First-principles data

At the r²SCAN+rVV10 with HSE06 band edges level, a P2_1/m HfTe3(001) contact to R-3c InF3(01-12) (remark: this method failed a lab check: a barrier's change between two metals on one substrate) shows an n-SBH of 0.605 eV and a p-SBH of 5.83 eV.
At the HSE level, B4 C1 (C2, monoclinic) shows a calculated bandgap energy of 3.89 eV. Experimentally, B4 C1 (R-3m) has a band gap of 2.09 eV (boron carbide, exact stoichiometry not stated; later revised value).